Computed values

Formula	Case	Theory	Remark	Thermodynamic transition level ε(0/-1) relative to the valence band maximum at a hydrostatic volumetric strain of -1.5% [eV]	Thermodynamic transition level ε(0/-1) relative to the valence band maximum at a hydrostatic volumetric strain of +1.5% [eV]	(0/-1) charge transition level above the VBM at -2% biaxial strain in the (001) plane [eV]	(0/-1) charge transition level above the VBM at +2% biaxial strain in the (001) plane [eV]	Defect level E(0/-1) − Ev in the most stable orientation, uniaxially stressed along [100] to -1% strain [eV]	Defect level E(0/-1) − Ev in the most stable orientation, uniaxially stressed along [100] to +1% strain [eV]
low quartz (silicon(IV) oxide)	F–Ge defect pair (F_{O}–Ge_{Si}), lowest-energy configuration for each charge state	HSE06	the supercell may bias an open shell's anisotropy; its two charges lie on unlike sites or axes; not checked against measurements	4.724	4.829	4.680	4.901	4.751	4.796